Simulation summary

a-Si3N4 surface bearing 4.3 NH2 groups and 4.3 NH groups per nm², reaction N-H* + MoO2Cl2 → N-MoO2Cl* + HCl at a full inhibitor layer of methanesulfonic acid (bound by MeSO3H + NH2* → CH3SO3* + NH3; 3.4 per nm²), less one molecule per cell,, 1.16 nm² cell, gas at 10 Pa by transition-state theory on r²SCAN+rVV10 (remark: not checked against measurements; its edge-sharing tetrahedra may be unusually reactive; one patch of a glass that a learned potential made; the slab has a lower form; with estimated vibrations) → Arrhenius activation energy of the reaction from the adsorbed state at 400 °C 1.59 eV, log10(A / s⁻¹) for the reaction from the adsorbed state at 400 °C 13.2, lg(k/s⁻¹) for the reaction starting from the adsorbed state, 400 °C 1.3, log10 of the backward rate constant (s⁻¹) at 400 °C 8.1, log10 of the reactive uptake coefficient at 400 °C -8.8
non-crystalline In–Ga–Zn oxide with [In]:[Ga]:[Zn] = 4:1:1, metal with a share of the trapped electrons at interstitial H (charge -1; with two electrons trapped on metals) by HSE06 on r²SCAN geometries (remark: such values missed their lab check, which had only other elements; a learned potential made the glass; some sites may ionize in a larger cell; some sites aren't minima in HSE06; most sites include a lasting rearrangement of the glass; most sites are probably less stable than at charge +1) → average absolute ¹¹⁵In quadrupole coupling constant C_Q over 23 sites occupied by In 280 MHz, magnitude of the ¹¹⁵In NQCC C_Q, lowest of 23 In-occupied sites 153 MHz, largest ¹¹⁵In NMR quadrupolar coupling magnitude C_Q among 23 sites where the atom in question is indium 388 MHz, 1σ scatter of absolute ¹¹⁵In C_Q values over 23 sites occupied by In 60 MHz, mean absolute ¹¹⁵In NQCC (C_Q) for the 4 sites with 3 O in the first coordination shell 337 MHz, mean absolute ¹¹⁵In NQCC (C_Q) for the 15 sites with 4 O in the first coordination shell 264 MHz
gaseous WCl, name: tungsten monochloride by CCSD(T)//ωB97X-D3(BJ) (remark: not checked against measurements; includes a large, rough spin-orbit shift) → IE_v 8.07 eV, adiabatic IP 7.91 eV, electron affinity (vertical) 1.62 eV, AEA 1.67 eV, anion VDE 1.73 eV
organosilicate glass (SiCOH) with CH2 as a quarter of its bridges (modelled as Si32C16O48H32), one HCl molecule by PBE0-D3(BJ) on r²SCAN+rVV10 geometries (remark: not checked against measurements; the glass is a bond-switching model) → insertion energy at the most favorable site (from the gas phase, negative when bound, median across 5 cells) -0.49 eV